Ti6AlSiC4 in P-6m2 by PET-OMAD-S (machine-learned potential) -> volume per atom 12.1 Å^3/atom
titanium germanide (Ti5Ge3) in P6_3/mcm, -3% uniaxial strain along [1-100], other dimensions held by DFT-PBEsol -> mean nearest-neighbour distance 2.534 Å, distance from titanium to the closest atom in its first coordination shell 2.508 Å, longest Ti bond length in the first coordination shell 3.224 Å
2H-aluminum phosphide by WC -> bulk elastic modulus 87 GPa; vs experiment: AlP (F-43m): bulk modulus 95 GPa
scandium aluminum nitride (ScAlN2) in P-6m2 by DFT-PBE -> lowest zone-center optical phonon frequency (negative if imaginary) -153.2 cm^-1
Co3Cu2 in P-3m1, +1.2% uniaxial strain along [0001] by BLYP -> density of states within about 0.2 eV of the Fermi energy 0.688 states/eV per atom, spin polarization P close to the Fermi level -51.81 %, highest spin magnetic moment among all atomic sites 1.547 Bohr magnetons
InSb3Se4Te2 in R3m by PBE+D3(BJ) -> ρ 6.348 g/cc, mean nearest-neighbour distance 2.879 Å, lattice constant a 4.093 Å, cell length c 56.85 Å, mean bond length between the In site and its 6 nearest neighbours 2.822 Å
half-Heusler TaFeSb in F-43m by WC -> bulk elastic modulus 192 GPa
indium silver oxide (InAgO) in P-42m by DFT-PBE -> ρ 6.276 g/cc, mean nearest-neighbour distance 2.168 Å, lattice constant a 5.244 Å, cell length c 9.187 Å, mean bond length between the Ag site and its 2 nearest neighbours 2.103 Å